PbVF6 [Fm-3m], element: K by r²SCAN+U → theoretical bandgap of the K-filled structure 1.82 eV